{"formula": "Cs3K(SeO3)2", "sg": "P-3m1", "xc": "r2SCAN with spin–orbit coupling", "r2SCAN gap with the coupling [eV]": 4.60}
{"formula": "Y8AsTe3S3", "sg": "R-3m", "xc": "r2SCAN+rVV10", "interband ε2 (0.5 eV)": 57, "interband ε2 (0.75 eV)": 33, "interband ε2 (1 eV)": 20, "interband ε2 (1.25 eV)": 13, "interband ε2 (1.5 eV)": 10, "interband ε2 (2 eV)": 10}
{"formula": "BiBr6CdCs", "sg": "P312, no. 149", "xc": "r2SCAN shifted to the HSE06 gap with spin–orbit coupling", "onset of direct absorption at 1 per μm [eV]": 3.29, "calculated onset above band gap [eV]": 0.02, "onset of direct absorption at 10 per μm [eV]": 3.35, "direct absorption at 589 nm [per μm]": 0.00, "efficiency of an ideal solar cell 0.5 μm thick by direct absorption [%]": 2.3}
{"formula": "CsIn2PuBr6", "sg": "P1", "xc": "r2SCAN+U", "other spins edge below the valence band top [eV]": 0.10, "other spins edge above the conduction band bottom [eV]": 1.65}